Simulation summary

PBE run on hexagonal TaNbC₂ (P-6m2), (11-20)-oriented surface, 3.7 Å thick layer finished: surface energy γ = 2.12 J/m2
PBE run on LaNiZnSi (Cmmm), (100) surface, 8.3 Å film finished: surface energy γ = 1.08 J/m2
LDA run on rhombohedral InGaO₃ (R-3), (0001)-oriented surface, 14.1 Å thick layer (remark: doubtful: it includes the strain energy of another functional's geometry) finished: surface energy γ = 1.37 J/m2
PET-OMAD-S (machine-learned potential) run on orthorhombic Ti₂CN (Cmmm), (010)-oriented surface, 10.6 Å thick layer finished: surface energy γ = 1.70 J/m2
PET-OMat-S (machine-learned potential) run on beta-Si₃N₄, (0001)-oriented surface, 5.8 Å thick layer finished: surface energy γ = 2.61 J/m2; vs lab value: Si3N4 (phase not stated): mean surface energy 1.8 J/m² (clean powder surface)
PBE run on trigonal Ti₃CN₂ (P-3m1), (10-10)-oriented surface, 7.9 Å thick layer finished: surface energy γ = 2.94 J/m2
PBEsol run on orthorhombic PtF₄ (Fdd2), (100)-oriented surface, 7.0 Å thick layer finished: surface energy γ = 0.93 J/m2
PBE run on PtTe2 (P-3m1), (10-10) surface, 3.5 Å film (remark: doubtful: it includes the strain energy of another functional's geometry) finished: surface energy γ = 0.22 J/m2
CHGNet 0.3.0 (machine-learned potential) run on tetragonal SnGeO₄ (P-42₁m), (100)-oriented surface, 4.6 Å thick layer finished: surface energy γ = 0.69 J/m2
PBE run on trigonal Cd₂HgS₂Te (P3m1), (11-20)-oriented surface, 8.6 Å thick layer (remark: doubtful: it includes the strain energy of another functional's geometry) finished: surface energy γ = 0.17 J/m2
SevenNet-0+D3(BJ) (machine-learned potential) run on orthorhombic HfSnO₄ (Cmmm), (100)-oriented surface, 6.8 Å thick layer finished: surface energy γ = 1.06 J/m2
revPBE run on cubic Ni (Fm-3m), (001)-oriented surface, 6.9 Å thick layer (remark: doubtful: it includes the strain energy of another functional's geometry) finished: surface energy γ = 2.04 J/m2; vs lab value: Ni (Fm-3m): mean surface energy 2.28 J/m²
LDA run on Mn3Ir (P63/mmc), (0001) surface, 8.0 Å film (remark: doubtful: it includes the strain energy of another functional's geometry) finished: surface energy γ = 3.54 J/m2
PBEsol run on BaGa4Sn (P3m1), (11-20) surface, 4.8 Å film finished: surface energy γ = 0.55 J/m2
PET-MAD-S 1.6 (machine-learned potential) run on tetragonal TiRu₂ (I4₁/amd), (001)-oriented surface, 5.9 Å thick layer finished: surface energy γ = 2.52 J/m2
vdW-DF-cx run on Mg2Cu2SnSb (Pmn21), (100) surface, 6.5 Å film (remark: doubtful: it includes the strain energy of another functional's geometry) finished: surface energy γ = 1.15 J/m2